DFT results

HfSnS$_3$Se [#6], fixed TiSnS$_3$Se cell by HSE06+D3(BJ) → calculated band gap E$_g$ 0.4 eV
Cs$_3$CuF$_6$ [#2], at a pressure of 2 GPa by HSE06 hybrid DFT → a 6.434 Å, b-axis length 6.452 Å, lattice parameter c 6.569 Å, D$_{calc}$ 4.839 g/cc, mean distance to the closest neighbouring atom 2.204 Å, shortest Cs–X distance (X in the first shell) 2.784 Å
ScZrTi$_2$Sb$_2$ [#107] by r2SCAN meta-GGA → a 3.997 Å, lattice parameter c 15.55 Å, D$_{calc}$ 6.353 g/cc, mean distance to the closest neighbouring atom 2.867 Å, average distance between Zr and its 5 nearest neighbours 2.927 Å
Ba$_2$Bi$_3$ [#71], biaxial ε$_∥$ = -1%, (001) plane by DFT-LDA → electronic density of states near the Fermi level (within about 0.2 eV) 0.461 states/eV per atom